First-principles data

Formula & System & Functional & Remark & Result \\
\hline
oxygen vacancy in amorphous In–Ga–Zn–O (In:Ga:Zn = 2:3:1) & simulation cell of 174 atoms, sample ID 2, Fermi level at the conduction band bottom, energies vs. ½O2 & DD-PBE0 & a learned potential made the glass; not checked against measurements & lowest defect formation energy over all sites, charge state +2 2.65 eV; lowest defect formation energy over all sites, charge state 0 2.30 eV \\
missing oxygen atom in amorphous In-Zn oxide with an In-to-Zn atomic ratio of 1:5 & simulation cell of 150 atoms, sample ID 1, Fermi level at the conduction band bottom, energies vs. ½O2 & DFT-HSE06 & a learned potential made the glass; not checked against measurements; corrected for the glass's own relaxation & lowest defect formation energy over all sites, charge state +2 1.82 eV \\
vacant O site in low-density amorphous InGaZnO4 (mass density 5.53 g/cm³) & simulation cell of 168 atoms, sample ID 4, Fermi level at the conduction band bottom, energies vs. ½O2 & HISS & a learned potential made the glass; not checked against measurements & lowest defect formation energy over all sites, charge state 0 2.60 eV \\
H_i defect in amorphous In-Ga-Zn oxide, cation ratio In:Ga:Zn = 4:2:3 & simulation cell of 168 atoms, sample ID 5, Fermi level at the conduction band bottom, energies vs. ½H2 & DFT-r2SCAN & a learned potential made the glass; not checked against measurements & lowest defect formation energy over all sites, charge state +1 -1.52 eV; E_form at the most stable site (q = -1, hydride only for q = -1) 1.04 eV \\
H_i defect in amorphous In-Ga-Zn oxide, cation ratio In:Ga:Zn = 2:1:3 & simulation cell of 162 atoms, sample ID 6, Fermi level at the conduction band bottom, energies vs. ½H2 & DFT-HSE06 & a learned potential made the glass; not checked against measurements & lowest defect formation energy over all sites, charge state +1 -1.40 eV; E_form at the most stable site (q = -1, hydride only for q = -1) 0.96 eV \\
H_i defect in amorphous In-Ga-Zn oxide, cation ratio In:Ga:Zn = 1:3:6 & simulation cell of 154 atoms, sample ID 7, Fermi level at the conduction band bottom, energies vs. ½H2 & DFT-r2SCAN & a learned potential made the glass; not checked against measurements; includes a lasting rearrangement of the glass & ΔEf of OH adjacent to two trapped electrons at its lowest-energy site (q = -1) 0.13 eV \\
H_i defect in amorphous In-Ga-Zn oxide, cation ratio In:Ga:Zn = 1:4:1 & simulation cell of 174 atoms, sample ID 8, Fermi level at the conduction band bottom, energies vs. ½H2 & HSE06 (relaxed in HSE06) & a learned potential made the glass; not checked against measurements; includes a lasting rearrangement of the glass & ΔEf of OH adjacent to two trapped electrons at its lowest-energy site (q = -1) -0.20 eV \\
H_i defect in amorphous In-Ga-Zn oxide, cation ratio In:Ga:Zn = 1:3:2 & mean over samples, EF = Ec, versus ½H2 & HISS & a learned potential made the glass; not checked against measurements & lowest defect formation energy over all sites, charge state +1 -0.36 eV; E_form at the most stable site (q = -1, hydride only for q = -1) 0.07 eV \\